Calculated properties

[rev-vdW-DF2] Al1 Ca1 In1 in P-62m (remark: doubtful: it includes the strain energy of another functional's geometry): ΔE_f = -0.32 eV/atom
[PET-OMAD-S (machine-learned potential)] Cu2 Ga1 Zr1 in P4/mmm: B_0 = 132 GPa
[DFT (r2SCAN)] C2 Hf3 in P-3m1, on the lattice of Sc3C2: lowest ω_opt(Γ) (< 0 if imaginary) = 73.62 cm⁻¹
[hybrid DFT (HSE06)] ZnAl4Si in I41/amd: calculated bandgap = 0.00 eV
[DFT (PBEsol)] AlBN2 in P-4m2, at 7.5 GPa (remark: doubtful: two programs disagree under PBEsol): lattice thermal conductivity κ_L along c at 300 K = 103.4 W/m-K
[HSE12s] C1 Sc1 Y1 in P2/m: DOS within ~0.4 eV of E_F = 0.500 states/eV per atom, energy of mixing ΔE_mix (reference states: Y2C and Sc2C, both in space group R-3m) = 27.39 meV/atom
[DFT (LDA)] Ge1 S2 Se4 Sn2 in P3m1: calculated bandgap = 0.00 eV
[PET-MAD-S 1.6 (machine-learned potential)] C1 V2 in P-3m1 (remark: without LO-TO splitting): highest-frequency Γ mode without LO–TO splitting = 694 cm⁻¹
[PET-OMat-S (machine-learned potential)] Au2AgNiIn2 in C2, +3% biaxial strain in the (010) plane, other dimensions held: strain energy E_s = 17.76 meV/atom, mean in-plane stress σ_∥ (positive = tensile) = 4.555 GPa
[vdW-DF3-opt2] Al3 In1 P2 Sb2 in Cm, +0.75% shear strain between [010] and [001]: calculated bandgap = 0.68 eV
[PET-OMAD-S (machine-learned potential)] ordered Si0.5Ge0.125Sn0.375 in R3m, -2% biaxial strain in the (0001) plane (remark: without LO-TO splitting): highest-frequency Γ mode without LO–TO splitting = 447 cm⁻¹
[DFT (PBEsol)] As2 W1 in C2/m, +2% uniaxial strain along [010]: V/N = 16.9 A^3/atom